DFT results

- orthorhombic LiInSe2, (010) face, film thickness 12.6 Å: SCAN electron affinity (EA) 4.06 eV